Simulation summary

[transition-state theory on RPBE with PBEsol's prefactor] individual Ru adatom on Rh(111) at +1.5% (tensile) in-plane biaxial strain (remark: not checked against measurements; functionals disagree on its spin): site-to-site jump frequency per path along the easiest direction at 25 °C = 7.6e+08 s⁻¹, site-to-site jump frequency per path along the easiest direction at 100 °C = 4.3e+09 s⁻¹, site-to-site jump frequency per path along the easiest direction at 250 °C = 3.1e+10 s⁻¹, site-to-site jump frequency per path along the easiest direction at 400 °C = 9.4e+10 s⁻¹
[HSE06 hybrid DFT] wurtzite Ga0.75Sc0.25N with 12.5% La on the cation sublattice, zero stress, single Ga30Sc12La6N48 SQS, monodomain state (remark: not checked against measurements): elastic modulus C11 = 232 GPa, elastic modulus C12 = 126 GPa, elastic modulus C13 = 110 GPa, elastic modulus C33 = 212 GPa, elastic modulus C44 = 67 GPa
[r²SCAN on HSE06 geometries] bixbyite indium oxide (Ia-3), S_O, charge +1, spin 1/2, about C1 symmetry, nucleus: O with 4 In at 2.13 to 2.26 Å, 3.12 Å from the atom with the most spin (remark: this charge is never the stable one): eQV_zz/h at the ¹⁷O nucleus = -1.94 MHz, site spin magnetisation (Voronoi-cell integration) = 0.051 electrons
[DD-PBE0 on HSE06 geometries] alpha-quartz SiO2 (P3221), Al on Si's site next to C on Si's site, charge 0, spin 1/2, about C1 symmetry: combined contribution of all aluminum atoms to the net spin magnetisation = 0.00 electrons, combined contribution of all carbon atoms to the net spin magnetisation = 0.00 electrons, combined contribution of all oxygen atoms to the net spin magnetisation = 1.00 electrons, combined contribution of all silicon atoms to the net spin magnetisation = 0.00 electrons
[rev-vdW-DF2] BC adsorbed on IrAl(110) exposing both Al and Ir atoms (remark: this method missed its lab check): formation energy (gas-phase references: BH3, CH4, H2) = 1.21 eV
[PBEsol ΔSCF on r²SCAN+rVV10 geometries] pristine copper (111) substrate, Cl atom (bonded to 3 Cu of the surface; one of 2 alike) of reacted SO2Cl2 (split into O2S (on Cu) and 2 × Cl (on Cu)), adsorbed at a surface density of 1.14 × 10¹⁴ per cm² (remark: not checked against measurements; other products may be lower): Cl 2p3/2 XPS chemical shift referenced to Cl bonded to S in the free SO2Cl2 molecule after addition of the adsorbate-free surface's work function = -3.93 eV
[PBEsol on r²SCAN geometries] a-HfO2/a-SiO2 between TiN(001) electrodes with 1.7 extra O atoms per nm², model's 4 Hf atoms bonded to five O and one N in the amorphous HfO2 in a stack (remark: atoms' shifts narrowly missed their lab check; one small model of the interface; the shift's zero is unsure by a few tenths of an eV; the frozen core made Hf's shifts 21% too large in test molecules): mean Hf 4f binding energy shift in the initial-state approximation, relative to the average binding energy in amorphous HfO2 at 3–5.5 Å from the metal = -0.43 eV, min. initial-state Hf 4f BE shift vs. the mean BE in a-HfO2, 3–5.5 Å from the metal = -0.58 eV, maximum initial-state contribution to the Hf 4f binding-energy shift, measured from the mean line 3 to 5.5 Å into the amorphous HfO2 from the metal = -0.06 eV
[r2SCAN meta-GGA] amorphous InGaZnO4 (cooled at 270 K/ps), In atom (bonded to 4 O; 3.51 Å from the defect) at an O vacancy holding one H (charge +1; as H on metal; the missing O was bonded to 2 In, 1 Ga and 1 Zn; nearest metals In at 2.0 Å, Zn at 2.2 Å, In at 2.8 Å, Ga at 3.3 Å and Ga at 3.5 Å) (remark: not checked against measurements; a learned potential made the glass; includes a lasting rearrangement of the glass; without the cell's charged background, about 0.2 eV higher per unit of positive charge; with the core hole its sign may differ): ΔE_B(In 1s, initial state) with respect to the pristine-film In average = -0.09 eV, In 1s binding energy shift in the initial-state approximation, relative to the same atom without the defect = -0.15 eV
[rev-vdW-DF2] N in place of one Si atom 2.8 Å below the Si/Ti-terminated C54-TiSi2(131) surface, axes a < b < c, N relaxes off the site (remark: this method missed its lab check on pure metals): substitutional impurity formation energy (μ_N set by gaseous NH3 minus 3/2 H2, μ_Si by bulk solid Si) = 2.13 eV, segregation energy relative to the equivalent site 4.6 Å below the surface (negative if this site is favored) = -0.42 eV
[ωB97M-V/C-PCM//B3LYP-D4] hydrolysis of the Ge–Si bond in the SiGe cluster model GeH2(OH)-SiH3 by H2O in aqueous solution, direct mechanism in pure water, no adduct, 3 extra explicit H2O (remark: this method missed its lab check; the change with temperature is unreliable; ωB97M-V's barriers for Ge and SiGe are far above those from measured etch rates): log10 of the Eyring rate constant per bond (s⁻¹) in pure water at 80 °C = -14.6, log10 of the Eyring rate constant per bond (s⁻¹) in pure water at 160 °C = -10.9
[HSE06 hybrid DFT] monoclinic gallium oxide, Mn_Ga, charge +1, spin 3/2, on the Ga site with 6 O at a mean 2.00 Å, about Cs symmetry, nucleus: Ga with 6 O at 1.92 to 2.13 Å, 3.1 Å from the atom with the most spin, mean of 2 alike (remark: the isotropic part lacks core polarization): Fermi contact term for ⁶⁹Ga = 11.1 MHz, dipolar hyperfine coupling T(⁶⁹Ga) (A∥ = A_iso + 2T) = 1.00 MHz
[GGA-PBEsol] polar orthorhombic (Pca21) Hf0.5Zr0.5O2 with Sc on 6.25% of the cation sites and compensating vacancies on 1.56% of the O sites, (111) film at +3% biaxial strain, one quasi-random Hf15Zr15Sc2O63 cell (remark: not checked against measurements): mean strain-clamped static permittivity, electronic plus ionic = 31.6, static relative permittivity ε_r along the film normal at constant strain = 30.2, one third of the trace of the optical dielectric tensor = 5.25, clamped static relative permittivity along a (long axis) = 22.9, ε_22(0), electronic plus ionic, at fixed strain = 32.8, static dielectric tensor component ε_33 at fixed strain, with 3 along the polar axis c = 39.0